Computed values

According to PBEsol, TiNiSi-type LaPtSn (space group Pnma) has a modulus of rigidity of 36 GPa and a Young's modulus of 98 GPa.
Experiment gives Ca2SiO4 (Pnma) a density of 2.97 g/cm³ (γ (shannonite)). At the r²SCAN+rVV10 level, gamma-Ca2SiO4 (space group Pnma) shows a theoretical density of 3.01 g cm⁻³, an E_compound − E_competing phases of -21 meV per atom and a cohesive energy (E_coh) of 6.32 eV atom⁻¹.